{"formula": "BiAl(BO3)2", "sg": "C2", "xc": "HSE06, of the electrons alone, at long wavelengths", "index of refraction (n)": 1.656, "Δn": 0.131}
{"formula": "Ca3Ga2N4", "sg": "C2/c", "observed": "density 4.211 g/cm³ (α, monoclinic, X-ray density)", "xc": "r²SCAN", "mass per unit volume [g cm⁻³]": 4.27, "energy relative to competing phases [meV/atom]": -36, "cohesive energy per atom [eV/atom]": 4.39}
{"formula": "Ba2Cd", "sg": "I4/mmm", "xc": "r²SCAN with the coupling to phonons", "electronic specific heat coefficient γ calculated with r2SCAN [mJ/(mol K²)]": 10.77}
{"formula": "GaNH6", "sg": "#160", "case": "element: Ga", "xc": "r²SCAN+rVV10", "principal EFG component Vzz at Ga [10²¹ V/m²]": 16.67, "ηQ(Ga)": 0.00, "⁶⁹Ga quadrupole coupling constant [MHz]": 68.92, "ν_NQR(⁶⁹Ga) [MHz]": 34.46}
{"formula": "ZnBaRaN2", "sg": "#129", "xc": "HSE06 with spin-orbit coupling where it matters", "effective mass of electrons [m_e]": 0.79}
{"formula": "MgLi2H4", "sg": "#227", "case": "temperature: 600, bands: hse06, doping: 21", "xc": "Boltzmann transport at a constant relaxation time (r²SCAN's bands fitted to HSE06's, with spin-orbit coupling)", "S (n-type, 10²¹ cm⁻³, 600 K, constant τ) [μV/K]": -139, "conductivity mass for n-type doping of 10²¹ cm⁻³ at 600 K [m_e]": 0.83, "complexity factor Nv*K* for n-type doping of 10²¹ carriers/cm³ at 600 K": 6.0, "n-type PF_max (600 K, τ = 10 fs) [μW/(cm K²)]": 65.3, "maximum n-type power factor along the best axis at 600 K (τ = 10 fs) [μW/(cm K²)]": 65.3, "ratio of the maximum n-type power factor along the best axis to the worst-axis power factor at the same carrier concentration and 600 K": 1.0}
{"formula": "PtMoW2", "sg": "#11", "xc": "time-dependent r²SCAN", "main peak position of the TDDFT energy-loss function [eV]": 26.3}
{"formula": "Rh2TiSn", "sg": "Fm-3m", "xc": "r²SCAN", "ΔHf [eV/atom]": -0.7}